Computed values

Crystal  Symmetry  Case  Theory  Remark  Migration barrier for interstitial Cu along the easiest path, by HSE06 [eV]
pyrochlore Ru₂Gd₂O₇  -  -  a search for hops corrected in HSE06 (with a learned potential, which alone relaxed some or all structures)  -  2.02
rhombohedral Al₃CoO₆  R3̄c, No. 167  ion: Cu, by: interstitial, directions: 1  a search for hops corrected in HSE06 (with a learned potential, which alone relaxed some or all structures)  -  2.36
orthorhombic Ti₄FeBiPb₄O₁₅  Cmm2, No. 35  -  a search for hops corrected in HSE06 (with a learned potential, which alone relaxed some or all structures)  here with no correction for the supercell's size  0.65
pyrochlore Os₂Lu₂O₇  -  ion: Cu, by: interstitial, directions: 1  a search for hops corrected in HSE06 (with a learned potential, which alone relaxed some or all structures)  here with no correction for the supercell's size  2.14
trigonal V₂Ni₆O₉  P3̄1c, No. 163  ion: Cu, by: interstitial, directions: 1  HSE06 (on a learned potential's structures, which DFT didn't relax again where its forces were small, with any size correction from that potential's own relaxations, and in HSE06's lattice)  -  3.23
tetragonal CaB₂O₄  I4̄, No. 82  ion: Cu, by: interstitial, directions: 1  HSE06 (on a learned potential's structures, which DFT didn't relax again where its forces were small, with any size correction from that potential's own relaxations, and in HSE06's lattice)  -  1.71
Mg2Sc2Sn2O9  P-3c1  ion: Cu, by: interstitial, directions: 1  a search for hops corrected in HSE06 (with a learned potential, which alone relaxed some or all structures)  -  1.60
Rb6Ta5V5O28  Pm  -  a search for hops corrected in HSE06 (with a learned potential, which alone relaxed some or all structures)  -  1.83
monoclinic V₄SnO₁₂  C2, No. 5  -  HSE06 (on a learned potential's structures, which DFT didn't relax again where its forces were small, with any size correction from that potential's own relaxations, and in HSE06's lattice)  -  0.94
Nd3Si6N11  P4bm  ion: Cu, by: interstitial, directions: 1  HSE06 (on a learned potential's structures, which DFT didn't relax again where its forces were small, with any size correction from that potential's own relaxations, and in HSEsol's lattice)  -  3.92
rhombohedral InMg₂BiO₆  R3, No. 146  ion: Cu, by: interstitial, directions: 1  HSE06 (on a learned potential's structures, which DFT didn't relax again where its forces were small, with any size correction from that potential's own relaxations, and in HSE06's lattice)  -  1.42
rhombohedral GaMg₂BiO₆  R3, No. 146  ion: Cu, by: interstitial, directions: 1  HSE06 (on a learned potential's structures, which DFT didn't relax again where its forces were small, with any size correction from that potential's own relaxations, and in HSE06's lattice)  -  1.39
Sr4Ti3O10  I4/mmm  -  HSE06 (on a learned potential's structures, which DFT didn't relax again where its forces were small, with any size correction from that potential's own relaxations, and in HSE06's lattice)  -  0.15
LuSiO2(BO3)  P21/c  -  a search for hops corrected in HSE06 (with a learned potential, which alone relaxed some or all structures)  -  0.1
orthorhombic Pt₂Dy₂O₇  Imma, No. 74  -  a search for hops corrected in HSE06 (with a learned potential, which alone relaxed some or all structures)  here with no correction for the supercell's size  0.92
rhombohedral CrAlO₃  R3̄, No. 148  -  a search for hops corrected in HSE06 (with a learned potential, which alone relaxed some or all structures)  -  2.92
tetragonal Zr₂HfO₆  P4₂/nmc, No. 137  ion: Cu, by: interstitial, directions: 1  a search for hops corrected in HSE06 (with a learned potential, which alone relaxed some or all structures)  -  1.35
α-Fe₂O₃  -  ion: Cu, by: interstitial, directions: 1  a search for hops corrected in HSE06 (with a learned potential, which alone relaxed some or all structures)  here with no correction for the supercell's size  1.54
orthorhombic Ni₃Mg₁₀O₁₆  Pmmn, No. 59  -  HSE06 (on a learned potential's structures, which DFT didn't relax again where its forces were small, with any size correction from that potential's own relaxations, and in HSE06's lattice)  here with no correction for the supercell's size  0.76
pyrochlore Hf₂La₂O₇  -  ion: Cu, by: interstitial, directions: 1  HSE06 (on a learned potential's structures, which DFT didn't relax again where its forces were small, with any size correction from that potential's own relaxations, and in HSE06's lattice)  -  1.31
monoclinic Hf₉Mg₆N₁₆  C2/m, No. 12  -  HSE06 (on a learned potential's structures, which DFT didn't relax again where its forces were small, with any size correction from that potential's own relaxations, and in HSE06's lattice)  here with no correction for the supercell's size  0.61
minium (Pb₃O₄)  -  -  a search for hops corrected in HSE06 (with a learned potential, which alone relaxed some or all structures)  -  0.81
tetragonal VMg₄O₅  I4/m, No. 87  -  HSE06 (on a learned potential's structures, which DFT didn't relax again where its forces were small, with any size correction from that potential's own relaxations, and in HSE06's lattice)  -  0.26
cubic pyrochlore Ta₂Ca₂O₇  -  ion: Cu, by: interstitial, directions: 1  HSE06 (on a learned potential's structures, which DFT didn't relax again where its forces were small, with any size correction from that potential's own relaxations, and in HSEsol's lattice)  -  1.99